aluminum arsenate [P3_121] by HSE → calculated E_g (direct) 6.40 eV
PdInF5 [P2_1/c] by r²SCAN → calculated E_g (direct) 0.59 eV
Ba2NiThO6 [P63/mmc] by HSE → calculated E_g (direct) 3.22 eV
FeCN3H6S2 [C2/c] by HSE → calculated E_g (direct) 3.06 eV
Ba3MgMn6Cu2As6Te2 [Imm2] by HSE → calculated E_g (direct) 0.33 eV
AgAl3As2Se2 [P-4m2] by HSE → calculated E_g (direct) 2.07 eV
TeSO [P-1] by r2SCAN+rVV10 → calculated E_g (direct) 1.38 eV
LiHfPtAl [F-43m] by HSE → calculated E_g (direct) 2.57 eV, bandgap calculated with spin–orbit coupling (SOC) 1.81 eV